According to r2SCAN+rVV10 with HSE06 band edges, the rhombohedral MgTiO3(01-12)/cubic GaP(110) heterointerface has a valence offset (film less substrate) of -2.90 eV and a conduction offset (film less substrate) of 0.151 eV.